First-principles data

hydroxylated monoclinic ZrO2(-111) surface with a bridging OH density of 4.5 nm⁻², reaction O-H* + SiH2(NEt2)2 → O-SiH2(NEt2)* + HNEt2 (first ligand exchange), 1.33 nm² slab cell; ωB97M-V//r²SCAN+rVV10 (remark: not checked against measurements); E_ads of the unreacted molecule (negative = bound) -2.01 eV; reaction energy from separated reactants to separated products -0.60 eV; E(separated products, best site found) − E(separated reactants) -1.47 eV
gas-phase reaction As(NiPr2)3 → As(NHiPr)(NiPr2)2 + propene; PBE0-D3(BJ) (remark: not checked against measurements); one-step activation enthalpy at 298 K 256.7 kJ mol⁻¹; one-step activation entropy at 298 K and 1 bar 6 J/(mol K)
gas-phase dissociative ionization e⁻ + TaF4(SMe) → TaF4 + SMe⁺ + 2 e⁻; ωB97M-V//ωB97X-D3(BJ) (remark: not checked against measurements); thermochemical threshold Eth(0 K) 12.41 eV
wurtzite ZnO (P63mc), Na on Zn's site next to a vacancy of O, charge +1, atom: Na with 3 O at 2.15 to 2.18 Å, part of the defect; HSE06 ΔSCF on r²SCAN geometries (remark: such values missed their lab check, which had only other elements); Na 1s XPS chemical shift vs. Na on the Zn site (q = -1) 1.99 eV